Simulation summary

We ran r2SCAN+rVV10 on trigonal ZnHfN2 in P3m1, trigonal and found that its volumetric mass density is 9.44 g cm⁻³, its ΔE vs. competing phases is -66 meV atom⁻¹ and its cohesive energy Ec is 5.72 eV atom⁻¹. When cubic YbRh2 in Fd-3m, cubic is calculated with r2SCAN, the volumetric mass density is 12.11 g cm⁻³, the ΔE vs. competing phases is -110 meV atom⁻¹, the cohesive energy Ec is 4.95 eV atom⁻¹ and the density of states at the Fermi level is 2.05 per eV per atom. When defect chalcopyrite ZnGa2Se4 in I-4 is calculated with r2SCAN, the volumetric mass density is 5.11 g cm⁻³, the ΔE vs. competing phases is -26 meV atom⁻¹ and the cohesive energy Ec is 3.24 eV atom⁻¹. Experimentally, it has a density of 5.21 g/cm³ (defect chalcopyrite, structure type marked uncertain). When CeYN2 in I41/amd is calculated with r2SCAN, the volumetric mass density is 6.88 g cm⁻³, the ΔE vs. competing phases is 23 meV atom⁻¹, the cohesive energy Ec is 6.22 eV atom⁻¹ and the density of states at the Fermi level is 0.57 per eV per atom. When rhombohedral ZnCl2 (zinc(II) chloride) in R3, rhombohedral is calculated with r2SCAN+rVV10, the volumetric mass density is 2.73 g cm⁻³, the ΔE vs. competing phases is 24 meV atom⁻¹ and the cohesive energy Ec is 2.83 eV atom⁻¹. As measured, ZnCl2 (phase not stated) has a density of 2.907 g/cm³ (298 K) and a cohesive energy of 2.67 eV per atom. We ran r2SCAN on cubic MgIn in Pm-3m, cubic and found that its volumetric mass density is 5.06 g cm⁻³, its ΔE vs. competing phases is 40 meV atom⁻¹, its cohesive energy Ec is 2.15 eV atom⁻¹ and its density of states at the Fermi level is 0.37 per eV per atom. We ran r2SCAN+rVV10 on rhombohedral Ac2GeI2 in R-3m, rhombohedral and found that its volumetric mass density is 6.29 g cm⁻³, its ΔE vs. competing phases is -19 meV atom⁻¹ and its cohesive energy Ec is 4.39 eV atom⁻¹. We ran r2SCAN on tetragonal Ba3Ni4P4H2 in P4mm, tetragonal and found that its volumetric mass density is 5.38 g cm⁻³, its ΔE vs. competing phases is 31 meV atom⁻¹, its cohesive energy Ec is 4.11 eV atom⁻¹ and its density of states at the Fermi level is 0.54 per eV per atom. We ran r2SCAN+rVV10 on rhombohedral KNa2Cu3P2 in R-3m, rhombohedral and found that its volumetric mass density is 3.67 g cm⁻³, its ΔE vs. competing phases is -30 meV atom⁻¹ and its cohesive energy Ec is 3.25 eV atom⁻¹. When trigonal MgAu2Al2 in P-3m1, trigonal is calculated with r2SCAN, the volumetric mass density is 8.64 g cm⁻³ and the density of states at the Fermi level is 0.158 per eV per atom. When cubic NaPd2 in Fd-3m, cubic is calculated with r2SCAN, the volumetric mass density is 7.37 g cm⁻³, the ΔE vs. competing phases is -66 meV atom⁻¹, the cohesive energy Ec is 3.27 eV atom⁻¹ and the density of states at the Fermi level is 0.50 per eV per atom. When Ta5Mo2Re in P4/mmm is calculated with r2SCAN, the volumetric mass density is 15.82 g cm⁻³, the cohesive energy Ec is 7.59 eV atom⁻¹ and the density of states at the Fermi level is 0.56 per eV per atom. We ran PBE on orthorhombic Zr3Ru2Pd in Cmmm, orthorhombic and found that its volumetric mass density is 8.99 g cm⁻³, its ΔE vs. competing phases is 45 meV atom⁻¹, its cohesive energy Ec is 6.58 eV atom⁻¹ and its density of states at the Fermi level is 0.68 per eV per atom. We ran PBEsol on orthorhombic RbLiTiO3 in Cmcm, orthorhombic and found that its volumetric mass density is 4.00 g cm⁻³. When monoclinic Ca5(BO3)3F in Cm, monoclinic is calculated with r2SCAN, the volumetric mass density is 2.91 g cm⁻³, the ΔE vs. competing phases is 4 meV atom⁻¹ and the cohesive energy Ec is 6.31 eV atom⁻¹. We ran r2SCAN on monoclinic ordered Rb0.75Na0.25Ge in Cc, monoclinic and found that its volumetric mass density is 3.40 g cm⁻³, its ΔE vs. competing phases is 28 meV atom⁻¹ and its cohesive energy Ec is 2.60 eV atom⁻¹.